Computed values

Compound & Symmetry & Case & Functional & Remark & Result \\
\hline
titanium nitride (TiN) & - & $\mathrm{P_{N}}$-$\mathrm{V_{N}}$, in the lowest form on its migration path & DFT-PBEsol & a rival form or path lies close; not checked against measurements & relaxation volume 11.0 Å³ \\
AlIr & Pm-3m, #221 & V_Ir–S complex, S next to 8 Al and 1 Ir & DFT (r2SCAN) & the real crystal is probably full of vacancies, unlike this ideal one; rough, from a coarse k-mesh & relaxation volume 6.1 Å³ \\
theta-TaN & P-6m2 & Ga on Ta's site & DFT (r2SCAN) & not checked against measurements & relaxation volume 0.3 Å³; slope of the formation energy with tensile biaxial strain in the (001) plane 37 meV/%; slope of the formation energy with tensile strain under uniaxial stress along [100] 13 meV/% \\
rutile tin dioxide & - & $\mathrm{Ga_{Sn}}$, in its lowest form at each charge & hybrid DFT (HSE06) & not checked against measurements & relaxation volume (charge -1, Fermi level at the valence band top) -3.9 Å³; relaxation volume (charge -1, Fermi level at the conduction band bottom) -12.7 Å³; slope of the formation energy with tensile biaxial strain in the (001) plane (charge -1, Fermi level at the valence band top) 34 meV/%; slope of the formation energy with tensile strain under uniaxial stress along [100] (charge -1, Fermi level at the valence band top) 7 meV/% \\
gallium nitride (GaN) & - & $\mathrm{Rh_{i}}$, in its lowest form at each charge & DD-r2SCAN & not checked against measurements & relaxation volume (charge +1, Fermi level at the valence band top) 16.5 Å³; relaxation volume (charge +1, Fermi level at the conduction band bottom) 22.5 Å³; slope of the formation energy with tensile biaxial strain in the (001) plane (charge +1, Fermi level at the valence band top) -416 meV/%; slope of the formation energy with tensile strain under uniaxial stress along [100] (charge +1, Fermi level at the valence band top) -140 meV/% \\
rhombohedral lanthanum aluminate & - & $\mathrm{H_{i}}$-$\mathrm{H_{i}}$, in its lowest form at each charge & hybrid DFT (HSE06) & rough, as the host's stress is far from linear; not checked against measurements & relaxation volume (charge +2, Fermi level at the valence band top) 8.1 Å³; relaxation volume (charge +2, Fermi level at the conduction band bottom) 5.2 Å³; slope of the formation energy with tensile biaxial strain in the (001) plane (charge +2, Fermi level at the valence band top) -161 meV/%; slope of the formation energy with tensile strain under uniaxial stress along [100] (charge +2, Fermi level at the valence band top, minimum over orientations) -99 meV/%; slope of the formation energy with tensile strain under uniaxial stress along [100] (charge +2, Fermi level at the valence band top, maximum over orientations) 70 meV/% \\
β-silicon nitride & - & $\mathrm{P_{Si}}$-$\mathrm{O_{i}}$, in its lowest form at each charge & hybrid DFT (HSE06) & not checked against measurements & relaxation volume (charge 0) 2.2 Å³ \\
α-quartz SiO2 & P3221 & vacancy of O next to interstitial H, in its lowest form at each charge & DD-r2SCAN & not checked against measurements & relaxation volume (charge +1, Fermi level at the valence band top) -6.8 Å³; relaxation volume (charge +1, Fermi level at the conduction band bottom) 13.9 Å³; slope of the formation energy with tensile biaxial strain in the (001) plane (charge +1, Fermi level at the valence band top) 25 meV/%; slope of the formation energy with tensile strain under uniaxial stress along [100] (charge +1, Fermi level at the valence band top, minimum over orientations) -25 meV/%; slope of the formation energy with tensile strain under uniaxial stress along [100] (charge +1, Fermi level at the valence band top, maximum over orientations) 49 meV/% \\
copper (Cu) & - & $\mathrm{Ag_{Cu}}$ & DFT (r2SCAN) & the same calculation in PBEsol missed its lab check & relaxation volume 6.3 Å³; slope of the formation energy with tensile biaxial strain in the (111) plane -82 meV/%; slope of the formation energy with tensile strain under uniaxial stress along [100] -11 meV/% \\
diamond cubic Si & Fd-3m & interstitial Y, in its lowest form at each charge & DD-r2SCAN & - & relaxation volume (charge +3, Fermi level at the valence band top) 28.2 Å³; relaxation volume (charge +3, Fermi level at the conduction band bottom) 20.0 Å³; slope of the formation energy with tensile biaxial strain in the (001) plane (charge +3, Fermi level at the valence band top) -220 meV/%; slope of the formation energy with tensile strain under uniaxial stress along [110] (charge +3, Fermi level at the valence band top) -103 meV/% \\
zinc-blende Si$_{0.5}$Ge$_{0.5}$ & - & $\mathrm{Zn_{i}}$, an ordered alloy, in the lowest form on its migration path & hybrid DFT (HSE06) & a rival form or path lies close; not checked against measurements & relaxation volume (charge +2, Fermi level at the valence band top) 13.8 Å³; relaxation volume (charge +2, Fermi level at the conduction band bottom) 8.2 Å³ \\
copper dialuminide (CuAl$_2$) & I4/mcm, #140 & $\mathrm{Al_{i}}$, in an open site, not as a dumbbell, lowest such form found & DFT (r2SCAN) & - & relaxation volume (96-site supercell) 25.7 Å³ \\